near-interface Si-O bond in HfO2/SiO2 on Si(110), 1.0 Å into the amorphous SiO2 from interface 1, the upper (110) face of Si against SiO2, total charge 0, reaction: among the atoms of Si-O + HF, a step that breaks O-H and F-H and forms O-H, Si-F, O-Hf and Si-F | HSE (remark: one path at one site in one model; an end point may not be fully relaxed; not checked against measurements) | energy of the final state relative to the initial state: 0.48 eV
SiO2/Si(001), Si dangling bond (backed by three Si, a centre of the Pb family) near the interface, 0.9 Å into the Si from interface 1, total charge 0, reaction: Si-F + H2O → Si-OH + HF | r2SCAN+rVV10 (remark: one path at one site in one model; the reactants have a lower arrangement; the products have a lower arrangement; not checked against measurements) | energy of the final state relative to the initial state: 0.08 eV
a regular Al-O bond near the interface of Al2O3 on As-terminated In0.5Ga0.5As(001), 1.0 Å into the amorphous Al2O3 from interface 1, the upper As-terminated (001) face of In0.5Ga0.5As against Al2O3, total charge 0, reaction: Al-O + HCl → Al-Cl + H-O | RPBE (remark: one path at one site in one model; the bonds that change differ from those named; an end point may not be fully relaxed; the path dips below its start; not checked against measurements) | energy of the final state relative to the initial state: -0.69 eV
dangling bond of N3≡Ga• type near the SiO2 interface with both polar faces of Al0.25Ga0.75N, 0.6 Å into the Al0.25Ga0.75N from interface 1, the metal face, (0001), of Al0.25Ga0.75N against SiO2, total charge 0, reaction: Ga• + H2O → Ga-OH + H | r²SCAN (remark: one path at one site in one model; the released atom ends up bonded, not free; the products have a lower arrangement; not checked against measurements) | energy of the final state relative to the initial state: 1.58 eV
Ge dangling bond with two Ge and one O back bonds near the Ge(001)/SiO2 interface, 0.6 Å into the Ge from interface 1, total charge 0, reaction: Ge• + HCl → Ge-Cl + H | HISS (remark: one path at one site in one model; the released atom ends up bonded, not free; an end point may not be fully relaxed; may include a change elsewhere in the stack; the path dips below its start; not checked against measurements) | energy of the final state relative to the initial state: 0.61 eV
an O vacancy near the interface of amorphous La2O3 on amorphous HfO2, 0.5 Å into the amorphous La2O3 from interface 1, total charge 0, reaction: the O vacancy + H2 → 2 H on its cations | HISS (remark: one path at one site in one model; the start was held apart, and is no minimum; the H2 is bound to the site; not checked against measurements) | energy of the final state relative to the initial state: -2.48 eV
O-vacancy defect near the interface between Al2O3 and GaN(0001), 1.7 Å into the amorphous Al2O3 from interface 2, the N face, (000-1), of GaN against Al2O3, total charge +1, reaction: H in the O vacancy → the vacancy + H on a nearby anion | HISS (remark: one path at one site in one model; an end point may not be fully relaxed; the path dips below its end; not checked against measurements) | energy of the final state relative to the initial state: 2.79 eV
regular Ga-O bond near the interface of HfO2 on GaN(0001), 0.0 Å into the GaN from interface 1, the Ga face, (0001), of GaN against HfO2, total charge 0, reaction: among the atoms of Ga-O + H2, a step that breaks O-Hf, O-Hf, Hf-O, Hf-O, Hf-H, Hf-O, O-Hf and H-H and forms O-H, O-Hf, Hf-O, O-Hf, Hf-O, Hf-O, Hf-H and Hf-O | HISS (remark: one path at one site in one model; may include a change elsewhere in the stack; not checked against measurements) | energy of the final state relative to the initial state: -0.19 eV
As–As bonded As dangling bond with two further Ga back-bonds, close to the Al2O3-on-As-terminated GaAs(001) interface, 1.6 Å into the GaAs from interface 2, the lower As-terminated (001) face of GaAs against Al2O3, total charge 0, reaction: among the atoms of As-H + HF, a step that breaks As-H, As-H, Ga-As and Al-F and forms As-As, As-H, Ga-H, Al-F, O-Al and Al-F | HISS (remark: one path at one site in one model; an end point may not be fully relaxed; not checked against measurements) | energy of the final state relative to the initial state: 0.58 eV
near-interface V_O, SiO2 on Si-strained Si0.75Ge0.25(001), 5.7 Å into the amorphous SiO2 from interface 1, total charge 0, reaction: Si-Si + HCl → Si-Cl + H-Si | r²SCAN (remark: one path at one site in one model; an end point may not be fully relaxed; may include a change elsewhere in the stack; the reactants have a lower arrangement; not checked against measurements) | energy of the final state relative to the initial state: -1.36 eV
normal Si-O bond near the interface of a-Y2O3 on a-SiO2, 0.7 Å into the amorphous SiO2 from interface 1, total charge 0, reaction: among the atoms of Si-O + a free H atom, a step that breaks Y-O, Y-O and Si-O and forms Y-O, Y-O, Y-O and O-H | LC-ωPBE (remark: one path at one site in one model; an end point may not be fully relaxed; may include a change elsewhere in the stack; not checked against measurements) | energy of the final state relative to the initial state: -0.54 eV
Si dangling bond back-bonded to two N and one O near the Si4O5N2/Si(001) interface, 1.9 Å into the amorphous Si4O5N2 from interface 1, total charge 0, reaction: Si-Cl + H2O → Si-OH + HCl | r2SCAN+rVV10 (remark: one path at one site in one model; not checked against measurements) | energy of the final state relative to the initial state: -0.39 eV
an O dangling bond (backed by one Si) near the interface of SiO2 on Si0.5Ge0.5(001) strained to Si, 5.3 Å into the amorphous SiO2 from interface 1, total charge 0, reaction: O-H + H′2 → O-H′ + HH′ | HISS (remark: one path at one site in one model; the reactants have a lower arrangement; the products have a lower arrangement; the same calculation in HSE06 missed its lab check) | energy of the final state relative to the initial state: -0.08 eV
an O vacancy near the interface of amorphous Al2O3 on amorphous SiO2, 6.1 Å into the amorphous SiO2 from interface 1, total charge 0, reaction: among the atoms of Si-Si + a free H atom, a step that forms Si-H | r²SCAN (remark: one path at one site in one model; may include a change elsewhere in the stack; the start is hardly a minimum; not checked against measurements) | energy of the final state relative to the initial state: -3.44 eV
an In dangling bond (backed by two As and one O) near the interface of Al2O3 on In-terminated InAs(001), 0.7 Å into the InAs from interface 2, the lower cation-terminated (001) face of InAs against Al2O3, total charge 0, reaction: In• + NH3 → In-NH2 + H | HISS (remark: one path at one site in one model; the released atom ends up bonded, not free; a carrier stays in the bands, so the reacting atoms have another charge; not checked against measurements) | energy of the final state relative to the initial state: 1.26 eV
O vacancy near the interface of monoclinic HfO2(001) on amorphous SiO2, 2.2 Å into the amorphous SiO2 from interface 1, total charge 0, reaction: among the atoms of Si-Si + HCl, a step that breaks Si-Si and Cl-H and forms Hf-Cl, Hf-O, Si-Cl, Si-O and Si-H | r²SCAN (remark: one path at one site in one model; not checked against measurements) | energy of the final state relative to the initial state: -2.15 eV